Simulation summary

Y-doped tetragonal PbTiO$_{3}$ (Y on the Ti site at a head-to-tail 90° (101) domain wall), charge: -1, defect position (nonpolar parent cell): (0.5, 0.5, 0.5), domain-wall area per defect: 89 Å² by r2SCAN+rVV10 => shortest bond of Y (at its best place at the wall) 2.12 Å, Bader charge of Y (at its best place at the wall) 2.21 e, shortest bond of Y (in its preferred domain) 2.11 Å, Bader charge of Y (in its preferred domain) 2.20 e